Computed values

[r²SCAN] RhPd8 [I4/mmm, tetragonal], neutral vacancy on the Pd sublattice (V_{Pd}) (next to 11 Pd and 1 Rh), 27 atoms per supercell: N(E) within ~0.4 eV of EF = 1.690 states/eV per atom